First-principles data

Task: estimate the r2SCAN+rVV10 result for cubic In5Se8 (F-43m).
Answer: hydrostatic bulk modulus 45.8 GPa